formula	case	method	remark	result
Al diffusion along the Σ11 (113)[1-10] symmetric tilt grain boundary in fcc Rh	-	RPBE	the same calculation in r2SCAN missed its lab check	energy penalty for substitutional occupancy by Al relative to its most stable state there 0.00 eV; relative energy of the substitutional Al–vacancy pair on Rh sites, referenced to the most stable Al state there 1.37 eV; energy of interstitial or interstitialcy Al above the most favourable Al configuration there 2.32 eV
Al diffusion along the coincidence interface of Mo(110) with β-Si3N4(0001)	matched at 15:2 surface cells, rotated by 19.5°, Si3N4 strained by 3.6% and 1.5%	RPBE	the same calculation in r2SCAN missed its lab check; an idealized interface	energy penalty for substitutional occupancy by Al relative to its most stable state there 0.00 eV; relative energy of the substitutional Al–vacancy pair on Mo sites, referenced to the most stable Al state there 0.79 eV; energy of interstitial or interstitialcy Al above the most favourable Al configuration there 0.99 eV